Computed values

A C substitutional on N in beta-Si3N4 (N site type: 3 × Si at mean 1.74 Å, spin polarization 1 μB at q = 0 and 0 μB at q = -1, metastable minimum used for q = 0) was studied in HISS (remark: such values missed their lab check), where its vertical emission energy if radiative (electron capture at charge 0) equals 3.20 eV, its vertical photoionization energy (electron release from charge -1) equals 4.92 eV, its vertical emission energy if radiative (hole capture at charge -1) equals 1.71 eV and its vertical photoionization energy (hole release from charge 0) equals 3.43 eV.
Within HSE06, an Os substitutional on Zr in monoclinic ZrO2 (space group P2_1/c) (μ_tot(q = +1) = 3 μB, μ_tot(q = 0) = 2 μB) (remark: such energies were too low in their lab check) is found to have a vertical emission energy if radiative (electron capture at charge +1) of 1.68 eV and a vertical photoionization energy (electron release from charge 0) of 3.37 eV.
Interstitial Hf in monoclinic HfO2 (space group P21/c) (net spin 1 μB at charge +1 and 0 μB at charge 0, in a metastable form at charge 0) was studied in HISS (remark: such values missed their lab check), where its vertical emission energy if radiative (electron capture at charge +1) equals 0.20 eV and its vertical photoionization energy (electron release from charge 0) equals 1.72 eV.
Within r2SCAN, an Au substitutional on Si in alpha-quartz SiO2 (space group P3_221) (μ_tot(q = 0) = 1 μB, μ_tot(q = -1) = 0 μB) (remark: such energies were too low in their lab check) is found to have a vertical emission energy if radiative (electron capture at charge 0) of 4.03 eV, a vertical photoionization energy (electron release from charge -1) of 5.71 eV, a vertical emission energy if radiative (hole capture at charge -1) of 0.90 eV and a vertical photoionization energy (hole release from charge 0) of 2.58 eV.
Ge on Si's site next to a vacancy of Si in diamond cubic Si (space group Fd-3m) (net spin 0 μB at charge 0 and 1 μB at charge -1, in a metastable form at charge -1) was studied in HSE06 (remark: the spin is unsure; such energies were too low in their lab check), where its vertical emission energy if radiative (electron capture at charge 0) equals 0.19 eV, its vertical photoionization energy (electron release from charge -1) equals 0.58 eV, its vertical emission energy if radiative (hole capture at charge -1) equals 0.56 eV and its vertical photoionization energy (hole release from charge 0) equals 0.95 eV.
The complex formed by a missing O atom and a missing O atom in β-Ga2O3 (at O sites with 3 Ga neighbors (average 1.91 Å) and 3 Ga neighbors (average 1.87 Å), spin moment 1 μB in the +3 charge state and 0 μB in the +2 charge state, with the +3 charge state in a metastable structure) was studied in DD-r²SCAN (remark: one charge is never the lowest (negative U); the pair isn't bound at some charges; such values missed their lab check), where its vertical emission energy if radiative (electron capture at charge +3) equals 2.27 eV and its vertical photoionization energy (electron release from charge +2) equals 5.33 eV.
The complex formed by the H interstitial and a Sc substitutional on Ga in GaN (μ_tot(q = 0) = 1 μB, μ_tot(q = -1) = 0 μB) was studied in r2SCAN (remark: one charge is never the lowest (negative U); the pair isn't bound at some charges; such energies were too low in their lab check), where its vertical emission energy if radiative (electron capture at charge 0) equals 0.34 eV, its vertical photoionization energy (electron release from charge -1) equals 1.92 eV, its vertical emission energy if radiative (hole capture at charge -1) equals 0.45 eV and its vertical photoionization energy (hole release from charge 0) equals 2.02 eV.
Within r2SCAN, a P substitutional on O in MgO (μ_tot(q = 0) = 1 μB, μ_tot(q = -1) = 0 μB) (remark: such energies were too low in their lab check) is found to have a vertical emission energy if radiative (electron capture at charge 0) of 2.14 eV, a vertical photoionization energy (electron release from charge -1) of 4.22 eV, a vertical emission energy if radiative (hole capture at charge -1) of 1.48 eV and a vertical photoionization energy (hole release from charge 0) of 3.55 eV.